Calculated properties

According to HSE06, N-vacancy defect near the interface between Si₃N₄ and GaN(11̄00) (3.4 Å into the GaN from interface 2, site bonded to 4 Ga) (remark: one site in one model) has an integrated spin density in charge state +1 of 0.00 Bohr magnetons and a minimum gallium–gallium separation across the vacancy in the +1 charge state of 3.15 Å. According to r2SCAN, an O atom (bonded to 3 Ga; 4.00 Å from the defect) at an O vacancy holding one H (charge +1; as H on metal; the missing O was bonded to 4 Ga; nearest metals Ga at 1.9 Å, Ga at 2.2 Å, Ga at 2.3 Å, Ga at 2.5 Å and Ga at 3.3 Å) in amorphous indium gallium oxide with an atomic In:Ga ratio of 1:5 (remark: not checked against measurements; a learned potential made the glass; without the cell's charged background, about 0.2 eV higher per unit of positive charge; with the core hole its sign may differ) has an initial-state contribution to the O 1s binding energy shift from the average over O atoms in the defect-free film of -0.68 eV and an initial-state ΔBE(O 1s) vs. the same atom without the defect of 0.29 eV. According to optB86b-vdW on r2SCAN geometries, Mn impurity in zirconium boride (#191) (chemical-potential range limited by precipitation of the pure elements or by vacancies forming spontaneously, without other compounds as competing phases) (remark: not checked against measurements; may not be converged with the cell's size; this route is in doubt) has a Zr-rich equilibrium activation enthalpy of interstitial diffusion, with its most stable site as the zero of energy of 5.79 eV and a B-rich equilibrium activation enthalpy of interstitial diffusion, with its most stable site as the zero of energy of 8.64 eV. According to ωB97M-V/SMD//B3LYP-D4, the second transition state in the aqueous cleavage of the Si-O bond of SiF2-O in the ring SiF2O(SiH2O) (a cluster model of strained SiO2) by water (helped by H3PO4) (3 further explicit waters, etchant at 1 mol/L, associative path; at this point: Si-O breaks and 2 H transfers) has a Si(central)–O(leaving) Wiberg index of 0.46, an IAO partial charge of the central Si of 1.97 e and an IAO-derived partial atomic charge on the O being displaced of -1.00 e. According to HSE06, monoclinic (P21/c) Hf0.5Zr0.5O2 with Zn on 3.12% of the cation sites and W on 3.12% of the cation sites (stress-free, one quasi-random Hf15Zr15ZnWO64 cell) (remark: not checked against measurements) has a mean optical dielectric constant of 4.44. At the r2SCAN+rVV10 on rev-vdW-DF2 geometries level, an ordered monolayer of the carboxylic acid C5H10O2 (R-COOH → RCOO* + ½ H2, R = butyl) on clean nickel (111) surface (areal density 5.5 nm⁻², 2-molecule supercell) (remark: not checked against measurements) shows a SAM formation energy per molecule vs the unfunctionalized surface and gas-phase precursor (negative if exothermic) of -1.43 eV and a work function Φ of the uncoated substrate of 5.02 eV. According to PBEsol, the polar Pca2₁ phase of HfO₂ with 6.25 cat.% Y and compensating vacancies on 1.56% of O sites, the Y filling adjacent cation planes perpendicular to b in turn (no external stress, supercell composition Hf₃₀Y₂O₆₃) has a ⟨ε^S⟩, static relative permittivity of 22.6, a static dielectric constant for E ∥ a (long axis), clamped cell of 20.0, a static dielectric tensor component ε22 at constant strain of 24.2 and a static dielectric tensor component ε33 at fixed strain, with 3 along the polar axis c of 23.7. According to r2SCAN+rVV10, a surface O atom (bonded to Y, and to Ti of the adsorbate; 0.8 Å above the adsorbate-free surface's top heavy atom) beside the adsorbed product of the step O-H* + TiCl4 → O-TiCl3* + HCl on hydroxyl-terminated bixbyite Y₂O₃(111) with 3.1 bridging OH groups per square nanometer (θ = 0.52 nm⁻²) (remark: the product may have lower forms) has a d_O-Y of 2.31 Å and an O–Ti bond length to the adsorbate of 1.67 Å. At the TASK on r2SCAN+rVV10 geometries level, chlorine-doped 2H-WS₂ (P63/mmc) at a doping level of 3.7×10²⁰ atoms/cm³ (1% S-site substitution) (bulk layered crystal, periodic neutral dopants, undoped r2SCAN+rVV10 lattice, site symmetry m, no SOC) (remark: not checked against measurements; another form is close in energy, and other methods may prefer it) shows an rms electron–defect scattering matrix element of the dopant multiplied by supercell volume Ω, for q = 0.79 Å⁻¹ at 0.02 eV from the conduction band edge of 54 eV Å³. At the r2SCAN+rVV10 level, the reaction La-O + HBr → La-Br + H-O of one molecule with one La-O bond in vitreous LaAlO₃ (at a representative 2.67 Å La–O bond, with the attacked La coordinated by 7 O, and the leaving O by 1 Al and 3 La at 100°, 102° and 103° to that bond) (remark: this method missed its lab check on reaction energies; a learned potential made the glass; other bonds change too; the search is unsure in glasses with a metal; the molecule falls apart with no barrier; includes a lasting rearrangement of the glass) shows a reaction Gibbs energy at 25 °C and 1 bar partial pressure of each gas of 0.88 eV, a reaction Gibbs energy at 400 °C and 1 bar partial pressure of each gas of 1.50 eV and a reaction Gibbs energy at 900 °C and 1 bar partial pressure of each gas of 2.30 eV. At the optB88-vdW//rev-vdW-DF2 level, the reaction H2* + Cl* → HCl* + H* on Si-terminated Mo3Si(110) precovered with 8.9 Cl per nm² (slab area 1.35 × 10⁻¹⁴ cm² per cell) (remark: not checked against measurements; the layer rearranges into a higher form than its reference, and a lower one may exist) shows a reaction energy for separately adsorbed reactants and products of -0.46 eV. According to RPBE//rev-vdW-DF2, the reaction RuCl₂(CO)₃* + H* → RuCl(CO)₃* + HCl* on Al-terminated RuAl(100) precovered with 13.0 H per nm² (slab area 1.07 × 10⁻¹⁴ cm² per cell) (remark: only an estimate, as no saddle converged; the clean surface's value is doubtful) has a ΔETS relative to the clean surface (gas-phase reference for both) of 0.50 eV. According to r2SCAN+rVV10, rutile TiO2 with 1 Be for Ti and 1 W for Ti in 16 formula units (lowest arrangement found, stress-free, space group P1, the ideal rutile cell's axes a ≤ b) (remark: not checked against measurements; the rutile cell is partly reconstructed; the rutile cell can't hold a distortion that may lower it; the cell is polar, so this may be a frozen ferroelectric's response; undoped rutile TiO2 comes out much too soft; includes local shifts around the defects) has a P_ion (formal charges) of 15.1 μC cm⁻². According to r2SCAN, an O atom (bonded to 3 Ga; 2.45 Å from the defect) at interstitial H (charge -1; as H on metal; nearest metals Ga at 1.7 Å, In at 1.8 Å, Ga at 2.7 Å, In at 3.1 Å and Ga at 3.3 Å) in amorphous In-Ga oxide (In:Ga = 1:1) (remark: such values missed their lab check; a learned potential made the glass; usually not the lowest form at this charge; includes a lasting rearrangement of the glass) has a ¹⁷O C_Q of 4.94 MHz and an EFG asymmetry parameter η of 0.40. According to PBEsol, a perfect crystal of hcp Ru (ideal tension perpendicular to (101̄5), 0 K, in-plane lattice held, zero shear strain, minimum-size cell with no slip freedom) (remark: not checked against measurements) has a maximum normal stress in a first-principles tensile test of 46.5 GPa. According to r2SCAN+rVV10, a 5-atom ruthenium nucleus on the clean GaN(101̄0) surface (no chemical reaction with the support) (remark: this method missed its lab check; a larger cell may hold a lower, longer shape) has an energy of the heaped or upright form relative to the flat-lying form of 0.47 eV. At the HSE06 level, chromium replacing gallium (Cr_{Ga}) in zinc-blende gallium monophosphide (charge -2, spin 5/2, about Td symmetry, nucleus: P with 4 Ga at 2.35 to 2.37 Å, 5.97 Å from the atom with the most spin, mean of 12 alike) shows a Voronoi atomic spin population ρ of 0.011 electrons, a spin-up minus spin-down s occupation in the atom's PAW sphere of 0.003 electrons and a p-orbital spin population in the atom's PAW sphere of 0.004 electrons. According to PBEsol, the band of the Hf-O stretch of OH bonded to Ga and Hf (mixed with the Ga-O stretch of OH bonded to Ga and Hf; one mode per cell) at the reacting site after the step O-H* + GaEt3 → O-GaEt2* + C2H6 on hydroxylated monoclinic HfO2(-111), with 2.3 terminal OH and 2.3 bridging OH per nm² (1.3 nm² cell) (remark: not checked against measurements; the product may have lower forms; less sure, as it couples to atoms that were held; rough, from few k-points) has an IR intensity per cell summed over both in-plane directions of 23 km/mol. At the DD-PBE0 on HSE06 geometries level, a silver–magnesium defect pair (Ag_{Zn}–Mg_{Zn}) in wurtzite zinc monoxide (#186) (charge +1, spin 1, about C1 symmetry, nucleus: Zn with 4 O at 1.95 to 2.01 Å, 3.41 Å from the atom with the most spin) (remark: the isotropic part lacks core polarization) shows an isotropic hyperfine coupling constant of ⁶⁷Zn of -5.94 MHz and an axial component (A∥ − A_iso)/2 of the ⁶⁷Zn hyperfine tensor of -0.65 MHz. According to PBEsol, Ru substituting for Si at the (101) twin boundary in MnP-type NiSi (one solute atom per 1.01 nm²) (remark: not checked against measurements; may depend strongly on the coverage; the solute relaxes over 1 Å off that site) has an E_seg at the most stable segregation site, relative to a substitutional site in bulk NiSi (negative if bound) of -1.16 eV. According to r2SCAN+rVV10 on rev-vdW-DF2 geometries, an ordered monolayer of the amine C12H27N (R-NH2 → RNH2*, R = dodecyl) on clean rhenium (0001) surface (areal density 5.08 nm⁻², 1-molecule supercell) (remark: not checked against measurements) has a SAM formation energy per molecule vs the unfunctionalized surface and gas-phase precursor (negative if exothermic) of -1.89 eV and a work function Φ of the uncoated substrate of 5.17 eV. At the PBEsol on HSE06 geometries level, Li on Zn's site next to Mg on Zn's site in InGaZnO4 (P2/m) (Ga and Zn ordered in rows, charge 0, spin 1/2, about C1 symmetry, nucleus: O with 2 Ga at 1.86 to 2.11 Å and 2 Zn at 2.03 to 2.04 Å, 2.65 Å from the atom with the most spin) shows a ¹⁷O isotropic hyperfine coupling constant of 0.01 MHz, an A_dip(¹⁷O) (A∥ = A_iso + 2A_dip) of -11.0 MHz, a CQ(¹⁷O) of -2.53 MHz and a Voronoi atomic spin population ρ of 0.064 electrons. According to PBEsol ΔSCF on r2SCAN+rVV10 geometries, a surface O atom (bonded to Si, and to Si of the adsorbate; 0.1 Å above the adsorbate-free surface's top heavy atom) beside the adsorbed product of the step O-SiH(NMe2)2* + H2O2 → O-Si(NMe2)2(OH)* + H2O (earlier: SiH(NMe2)3 binds at O-H and loses NMe2 as HNMe2) on (101) surface of α-cristobalite SiO₂ with a single-silanol density of 4.9 nm⁻² (θ = 0.61 nm⁻²) (remark: its lab check passed, but had no case like this; the product may have lower forms) has a binding energy Eb of the oxygen 1s level with respect to the vacuum level of the surface without adsorbates (calibrated to one measured line) of 537.87 eV and a ΔEB(O 1s) relative to the substrate line of -0.08 eV. According to r2SCAN+rVV10//rev-vdW-DF2, the reaction Rh(CH2CHCHCH2)(Cp)* → Rh(CH2CHCCH2)(Cp)* + H* on Rh(111) precovered with 12.7 H per nm² (slab area 1.57 × 10⁻¹⁴ cm² per cell) (remark: the same calculation in rev-vdW-DF2 missed its lab check on clean surfaces' barriers; an adsorbate's ring lies on the surface, and has nearly left its metal; an adsorbed state may be short-lived; the barrier may be too high, as the path starts above the reactants' lowest state; the slab's lower magnetic state isn't used) has a reaction barrier measured from the adsorbed reactant of 1.65 eV.